DFT results

Formula & Symmetry & System & Theory & Computed energy band gap [eV] \\
\hline
TiNb₂Sn & P4₂/mmc & - & BEEF-vdW & 0.00 \\
WOF3 & Cmcm & +0.8% biaxial strain in the (100) plane & rVV10 & 0.00 \\